DFT results

Calculations on the Fr4HfTe4 (110) surface in I-42m, no. 121 (16.4 Å thick layer) with r²SCAN yield a valence band maximum below the vacuum level of 4.0 eV. Calculations on the tetragonal scheelite BiVO4 (101) surface in I41/a, no. 88 (9.3 Å thick layer) with HLE16 yield a valence band maximum below the vacuum level of 7.7 eV. With r²SCAN, we obtain for the perovskite YRuO3 (100) surface (5.8 Å thick layer) a net spin moment of 0.2 μ_B/atom. With DFT-LDA, we obtain for InAlS3 in Cmc21, no. 36 (remark: doubtful: it includes the strain energy of another functional's geometry) an enthalpy of formation of -0.9 eV per atom. With SevenNet-0 (machine-learned potential), we obtain for BaCaAuO2Cl in P2/m an enthalpy of formation of -2.1 eV per atom. Calculations on the (11-20) surface of Hf4InC2As in P-6m2 (5.0 Å film) with HSE (remark: doubtful: it includes the strain energy of another functional's geometry) yield a surface energy per unit area of 2.3 J m⁻². With WC, we obtain for RuFeRhGa in F-43m, no. 216 a net spin moment of 1.0 μ_B/atom. With DD-RSH-CAM, we obtain for neutral interstitial oxygen (O_i) in KYRuH6 in F-43m, no. 216 (periodic cell with 36 atoms) a computed largest spacing between adjacent energy levels near the Fermi level of 4.527 eV and a computed energy of the lowest unoccupied state relative to the highest occupied state of 4.527 eV.